1. Sc-Mn-Ga compound Sc₃MnGa₂ in Cmmm: r²SCAN plasma frequency 4.10 eV, rms Fermi velocity 4.17 ×10⁵ m/s, resistivity times mean free path 13.3 ×10⁻¹⁶ Ω m², lowest plasma frequency 3.96 eV, highest plasma frequency 4.22 eV, resistivity times mean free path along best axis 12.3 ×10⁻¹⁶ Ω m²
2. silver tin selenide (AgSn₃Se₄) in I4/mmm: r2SCAN+rVV10 plasma frequency 3.58 eV, rms Fermi velocity 5.70 ×10⁵ m/s, resistivity times mean free path 23.5 ×10⁻¹⁶ Ω m², lowest plasma frequency 3.39 eV, highest plasma frequency 3.67 eV, resistivity times mean free path along best axis 22.9 ×10⁻¹⁶ Ω m²